We ran PBE+U on MnY₂SbO₇ (Imma) and found that its lattice constant a is 7.122 Å, its lattice constant b is 7.476 Å and its lattice constant c is 10.34 Å.
We ran PBE on ScKSTe (R3m) (-1.5% uniaxial strain along [11-20]) and found that its mean transverse strain is 0.367 %.
We ran SevenNet-0 (machine-learned potential) on Cs₆O₂BrI (P4/mmm) and found that its volume is 41 Å³/atom.
We ran PBE on wurtzite aluminium nitride (P6₃mc) and found that its mean electron effective mass is 0.29 m_e.
When barium strontium fluoride (BaSr₃F₈) (R3̄m) (-1% biaxial strain in the (0001) plane) is calculated with PBEsol (remark: doubtful), the hole mass (harmonic mean over directions) is 2.801 m_e.
We ran PBEsol on GeSi₂O₆ (C222) (at 12 GPa) and found that its volume is 13 Å³/atom.
When a sheet of WSeTe (+0.8% biaxial strain in its plane) is calculated with SevenNet-l3i5 (machine-learned potential), the lowest optical phonon at the zone centre (negative if imaginary) is 94.83 cm⁻¹.
When intermetallic NbRu₂Co (P4/mmm) is calculated with PBE, the density of states within about 0.2 eV of the Fermi level is 1.149 states/eV per atom and the mean Fermi velocity is 3.877 10⁵ m/s.
We ran PBE on intermetallic FePtPdNi (Pmmm) (+2% biaxial strain in the (001) plane) and found that its lattice constant a is 3.746 Å, its lattice constant b is 3.920 Å, its lattice constant c is 3.780 Å, its density is 12.45 g/cm³, its mean distance to the nearest neighbour is 2.661 Å and its shortest distance from Pd to its first shell of neighbours is 2.661 Å.
We ran PBE on intermetallic FeCoSn₂ (P6/mmm) (+3.6% biaxial strain in the (0001) plane, other dimensions held) and found that its net magnetic moment is 0.5 μB/atom.
We ran r²SCAN on a two-dimensional crystal of indium gallium telluride (InGaTe₂) (remark: doubtful) and found that its electron affinity is 4.0 eV.
We ran MACE-MPA-0 (machine-learned potential) on PdCo₃GeSi₃ (Pm) (remark: without LO-TO splitting) and found that its highest zone-center phonon frequency is 373 cm-1.